According to r2SCAN meta-GGA, Co4Ga (No. 87) (remark: doubtful) has an orbital moment of the most magnetic element of 0.067 μB.
At the DFT (PBEsol) level, TiCo3Al2 (P4/mmm) shows an orbital moment of the most magnetic element of 0.007 μB, a Poisson's ratio (Hill average) of 0.301, a longitudinal speed of sound in a polycrystal of 6.873 km/s, a transverse speed of sound in a polycrystal of 3.670 km/s and an elastic Debye temperature of 536.7 K.
At the DFT-LDA level, RbMnSe2 (I-4m2) shows an orbital moment of the most magnetic element of 0.040 μB.
According to rVV10, CoRu2Sb (No. 225) (+1% biaxial strain in the (111) plane) has an orbital moment of the most magnetic element of 0.138 μB, an energy relative to the unstrained cell of 3.217 meV/atom and a mean in-plane stress, positive in tension of 3.351 GPa.
According to r2SCAN meta-GGA, MnSn2 (No. 140) (remark: doubtful) has an orbital moment of the most magnetic element of 0.019 μB.
At the DFT (PBEsol) level, WFe2Pt (No. 119) shows an orbital moment of the most magnetic element of 0.077 μB, a shear modulus (Hill average) of 123.2 GPa, a Young's modulus (Hill average) of 320.7 GPa, an elastic constant C11 of 356.8 GPa, an elastic constant C12 of 235.3 GPa and an elastic constant C13 of 212.7 GPa.
According to DFT (PBEsol), TiMn2In (No. 123) (remark: doubtful) has an orbital moment of the most magnetic element of 0.014 μB.
At the DFT-LDA level, CrC2 (P6/mmm) (on the lattice of CrB2) shows an orbital moment of the most magnetic element of -0.026 μB.
According to DFT (PBEsol), FeB (No. 63) (+1% uniaxial strain along [010]) has an orbital moment of the most magnetic element of 0.028 μB, an energy relative to the unstrained cell of 0.871 meV/atom and a uniaxial stress, positive in tension of 3.414 GPa.
At the DFT (PBEsol) level, VMnIrNi (No. 47) (remark: doubtful) shows an orbital moment of the most magnetic element of 0.024 μB, a shear modulus (Hill average) of 146.9 GPa, a Young's modulus (Hill average) of 366.5 GPa, a Poisson's ratio (Hill average) of 0.247, a longitudinal speed of sound in a polycrystal of 5.955 km/s and a transverse speed of sound in a polycrystal of 3.450 km/s.
At the DFT-LDA level, Mn2FeAs (No. 216) shows an orbital moment of the most magnetic element of 0.017 μB.
At the DFT-LDA level, MnRhCoGe (F-43m) (+2% uniaxial strain along [111], other dimensions held) shows an orbital moment of the most magnetic element of 0.019 μB, an energy relative to the unstrained cell of 5.369 meV/atom and a uniaxial stress, positive in tension of 6.901 GPa.
At the DFT (PBEsol) level, CoPd (No. 51) (+3% biaxial strain in the (001) plane) shows an orbital moment of the most magnetic element of 0.107 μB, an energy relative to the unstrained cell of 23.56 meV/atom and a mean in-plane stress, positive in tension of 9.346 GPa.
According to WC, Rh2CoBi (I4/mmm) has an orbital moment of the most magnetic element of 0.165 μB.
According to DFT (PBEsol), MgCoIrSn (No. 216) (+3% biaxial strain in the (110) plane) has an orbital moment of the most magnetic element of 0.013 μB, an energy relative to the unstrained cell of 21.22 meV/atom and a mean in-plane stress, positive in tension of 7.322 GPa.
At the DFT (PBEsol) level, MnCoFe2 (No. 123) (-0.75% uniaxial strain along [001]) shows an orbital moment of the most magnetic element of 0.048 μB, an energy relative to the unstrained cell of 0.301 meV/atom and a uniaxial stress, positive in tension of -1.158 GPa.
At the DFT-LDA level, Mn4Co3Pd (P4/mmm) (remark: doubtful: it relaxed to a cell whose proportions differ from the given one's by over 8%) shows an orbital moment of the most magnetic element of 0.019 μB, a Poisson's ratio (Hill average) of 0.297, a longitudinal speed of sound in a polycrystal of 5.756 km/s, a transverse speed of sound in a polycrystal of 3.092 km/s and an elastic Debye temperature of 458.0 K.
According to rVV10, Sc2MnFeIr2Al2 (No. 115) has an orbital moment of the most magnetic element of 0.087 μB, a Poisson's ratio (Hill average) of 0.276, a longitudinal speed of sound in a polycrystal of 5.286 km/s, a transverse speed of sound in a polycrystal of 2.939 km/s and an elastic Debye temperature of 394.6 K.
According to DFT-LDA, FeCuGa2 (P4/mmm) (+2.4% uniaxial strain along [001]) (remark: doubtful: it relaxed to a cell whose proportions differ from the given one's by over 8%) has an orbital moment of the most magnetic element of 0.043 μB, an energy relative to the unstrained cell of 1.427 meV/atom and a uniaxial stress, positive in tension of -0.313 GPa.
At the r2SCAN meta-GGA level, CrPt4Ni3 (No. 139) (-2.4% uniaxial strain along [001]) (remark: doubtful) shows an orbital moment of the most magnetic element of 0.014 μB, an energy relative to the unstrained cell of 4.766 meV/atom and a uniaxial stress, positive in tension of -4.575 GPa.
At the vdW-DF2 level, VMn2Si (No. 123) shows an orbital moment of the most magnetic element of 0.013 μB.
At the DFT (PBEsol) level, FeCo2PtN (No. 123) shows an orbital moment of the most magnetic element of 0.035 μB, a Poisson's ratio (Hill average) of 0.298, a longitudinal speed of sound in a polycrystal of 5.947 km/s, a transverse speed of sound in a polycrystal of 3.188 km/s and an elastic Debye temperature of 481.4 K.
According to DFT (PBEsol), MnCo2Al (Fm-3m) (+1.5% biaxial strain in the (001) plane, other dimensions held) has an orbital moment of the most magnetic element of 0.016 μB, an energy relative to the unstrained cell of 6.991 meV/atom and a mean in-plane stress, positive in tension of 6.506 GPa.
At the r2SCAN meta-GGA level, Hf2MnCo3 (No. 166) (-1.5% biaxial strain in the (0001) plane) (remark: doubtful) shows an orbital moment of the most magnetic element of 0.004 μB, an energy relative to the unstrained cell of 6.983 meV/atom and a mean in-plane stress, positive in tension of -5.445 GPa.
According to r2SCAN meta-GGA, BaCo2Si (No. 194) (-3.6% biaxial strain in the (0001) plane) (remark: doubtful) has an orbital moment of the most magnetic element of 0.047 μB, an energy relative to the unstrained cell of 50.77 meV/atom and a mean in-plane stress, positive in tension of -11.14 GPa.
At the DFT-LDA level, bcc Fe (No. 229) shows an orbital moment of the most magnetic element of 0.056 μB.
According to DFT-LDA, MnPd2In (No. 225) (+3% biaxial strain in the (001) plane, other dimensions held) has an orbital moment of the most magnetic element of 0.023 μB, an energy relative to the unstrained cell of 25.41 meV/atom and a mean in-plane stress, positive in tension of 8.677 GPa.
At the DFT (PBEsol) level, CrRh3 (No. 221) (+2% biaxial strain in the (001) plane) shows an orbital moment of the most magnetic element of -0.001 μB, an energy relative to the unstrained cell of 14.29 meV/atom and a mean in-plane stress, positive in tension of 8.587 GPa.
At the rVV10 level, Zr2MnFeIr2Al2 (No. 115) shows an orbital moment of the most magnetic element of 0.067 μB, a Poisson's ratio (Hill average) of 0.310, a longitudinal speed of sound in a polycrystal of 5.410 km/s, a transverse speed of sound in a polycrystal of 2.838 km/s and an elastic Debye temperature of 380.1 K.
At the DFT-LDA level, MnPd5Sb (No. 123) shows an orbital moment of the most magnetic element of 0.026 μB, a Poisson's ratio (Hill average) of 0.337, a longitudinal speed of sound in a polycrystal of 4.997 km/s, a transverse speed of sound in a polycrystal of 2.479 km/s and an elastic Debye temperature of 330.7 K.
According to r2SCAN meta-GGA, Mn2FePb3 (Cmmm) (on the lattice of Mn2FeSn3) (remark: doubtful: the run may have ended in a false, metastable or unconverged electronic or spin state) has an orbital moment of the most magnetic element of 0.048 μB.
At the DFT (PBEsol) level, NiPd2Fe (No. 123) (+1% biaxial strain in the (001) plane) shows an orbital moment of the most magnetic element of 0.070 μB, an energy relative to the unstrained cell of 1.794 meV/atom and a mean in-plane stress, positive in tension of 2.174 GPa.